We ran DFT (PBEsol) on Ni$_4$AgPtFe$_2$ (space group P4/mmm) and found that its formation energy is 0.0 eV per atom.
We ran SevenNet-l3i5 (machine-learned potential) on In6AlP3As4 (space group R3m) and found that its formation energy is -0.1 eV per atom.